Crystal & Space group & System & Theory & Remark & Result \\
\hline
Ru(0001), with a quarter layer of O in hcp hollows (2×2) & - & C atom (bonded to 3 H and C; one of 4 alike) of intact adsorbed SiH3(NiPr2), coverage 0.99 per nm² & r2SCAN ΔSCF on r2SCAN+rVV10 geometries & its lab check passed, but had no case like this; at best metastable, as a reacted form is lower; the hole is probably overscreened in this small cell & binding energy of the C 1s photoemission line (zero at the Fermi level, calibrated using one measured line) 284.35 eV \\
Al(CH3CH(CH2)CH3)2(CH3CH(CH3)O) adsorbed on Al-terminated Al3Ti(110) & - & - & detailed balance with unit sticking on optB88-vdW//rev-vdW-DF2 & the same calculation in rev-vdW-DF2 missed its lab check on binding energies; some starts fell apart, so it may be short-lived & desorption rate constant at 200 °C, log10(k/s⁻¹) -3.0; desorption rate constant at 300 °C, log10(k/s⁻¹) 0.8; desorption rate constant at 400 °C, log10(k/s⁻¹) 3.4 \\
orthorhombic Hf0.5Zr0.5O2 between TiN(111) electrodes with 5.6 more O per nm² & - & O atom (bonded to 1 Ti at 1.92 Å and 2 Zr at 2.01 to 2.07 Å; 1.9 Å into the orthorhombic Hf0.5Zr0.5O2 from the electrode's outer plane that the polarization points away from) in a stack & PBEsol ΔSCF on r2SCAN geometries & atoms' shifts narrowly missed their lab check; one small model of the interface; the oxide has a head-to-head domain wall; the oxide's binding energies are probably too high & oxygen 1s photoelectron binding energy E$_b$ below the Fermi level, calibrated to one experimental reference line 530.43 eV \\
molybdenite (molybdenum disulfide) & P6$_3$/mmc & point defect $\mathrm{Ni_{Mo}}$ & HSE06 & - & minimum Ni–S interatomic distance in charge state 0 2.18 Å; Δr(Ni) from the lattice site, q = 0 0.56 Å; minimum Ni–S interatomic distance in charge state -1 2.37 Å; Δr(Ni) from the lattice site, q = -1 0.04 Å; minimum Ni–S interatomic distance in charge state -2 2.18 Å; Δr(Ni) from the lattice site, q = -2 0.61 Å \\
the gas-phase reaction InH2(iBu) → InH3 + Me2C=CH2 & - & - & PBE0-D3(BJ) & not checked against measurements & ΔH_298K for the reaction 91.7 kJ/mol; reaction entropy change at 298 K, 1 bar 144 J/(mol K) \\
D019 Mg$_3$Cd & - & cell and coordinates from the r²SCAN meta-GGA & PBEsol + Boltzmann transport with a constant mean free path & the same calculation in r2SCAN missed its lab check & ordinary low-field Hall coefficient R$_H$ for B ∥ a at 295 K (negative for electrons) 1.52 ×10⁻¹⁰ m³/C; ordinary weak-field Hall coefficient at 295 K with the field along the c axis (negative for electron-like carriers) 2.26 ×10⁻¹⁰ m³/C; 295 K ordinary Hall coeff. (low field, avg. over directions, − for electrons, + for holes) 1.77 ×10⁻¹⁰ m³/C \\
silicon & Fd$\bar{3}$m & shear plane (111), shear direction [11$\bar{2}$], isotropic tension held at 2 GPa, remaining stresses relaxed, with the hydrostatically expanded crystal as the stress and strain reference & RPBE & - & true shear stress at a shear strain of 21% 7.45 GPa; true shear stress at a shear strain of 24.5% 7.81 GPa; true shear stress at a shear strain of 28% 8.05 GPa; true shear stress at a shear strain of 31.5% 8.10 GPa; true shear stress at a shear strain of 35% 7.99 GPa; true shear stress at a shear strain of 38.5% 7.89 GPa \\
the gas-phase dissociation Ni(MeCp)(allyl)⁻ → Ni(allyl)⁻ + MeCp & - & - & ωB97M-V//ωB97X-D3(BJ) & not checked against measurements & fragmentation energy at 0 K 3.57 eV \\
hydrogen-terminated silicon (100) (2×1, one hydrogen per dimer atom) compared to amorphous SiO$_2$ with 4.1 OH groups per square nanometer & - & initial uptake of methylsilane with no inhibitor, precursor pressure of 10 Pa & transition-state theory on r2SCAN+rVV10 (no better than guessing on published processes) & this method missed its lab check on sticking probabilities; first steps on ideal surfaces, not a film's selectivity; one patch of a glass that a learned potential made; the slab has a lower form; this approach missed its lab check on selectivity & log10 of the uptake rate on hydrogen-terminated silicon relative to SiO$_2$ at 400 °C -6.6; log10 of the uptake rate on hydrogen-terminated silicon relative to SiO$_2$ at 500 °C -5.5; log10 of the uptake rate on hydrogen-terminated silicon relative to SiO$_2$ at 600 °C -5.2 \\
the gas-phase dissociative ionization e⁻ + TaF5(NH3) → TaF5 + NH3⁺ + 2 e⁻ & - & - & r2SCAN-D4//ωB97X-D3(BJ) & not checked against measurements & thermochemical reaction threshold ΔE(0 K) 11.22 eV \\
gas-phase reaction Y(NEtMe)3 + NH3 → Y(NH2)(NEtMe)2 + HNEtMe & - & - & ωB97M(2)//PBE0-D3(BJ) & not checked against measurements; the saddle lies below the separated products; the reactants first form a complex; the barrier from the reactants' complex may be much higher & enthalpy of activation at 298 K (one step, relative to separated reactants) -58.9 kJ/mol \\
cubic yttrium oxide & - & point defect $\mathrm{Si_{O}}$, chemical potentials referenced to the elemental phases & rev-vdW-DF2 with HSE06 band edges & an unsure finite-size correction; not checked against measurements & defect formation energy at mid-gap 6.74 eV; thermodynamically stable charge state at E$_F$ = E$_{VBM}$ + E$_g$/2 4 e \\